DFT results

non-crystalline In-Ga oxide of metal composition In:Ga = 1:5, O atom (bonded to 3 Ga; 3.21 Å from the defect) at an O vacancy (charge 0; the missing O was bonded to 3 Ga; nearest metals Ga at 1.4 Å, Ga at 1.8 Å, Ga at 2.2 Å, Ga at 3.4 Å and Ga at 3.4 Å) / DFT (r2SCAN) (remark: such values missed their lab check; a learned potential made the glass) / ¹⁷O NMR quadrupolar coupling parameter C_Q: 5.28 MHz / quadrupolar asymmetry parameter η_Q: 0.27